Computed values

Within PET-OMat-S (machine-learned potential), tetrataenite (NiFe) (under uniaxial strain of -3% in the [110] direction) (remark: without LO-TO splitting) is found to have a highest Γ-point phonon frequency of 286 1/cm.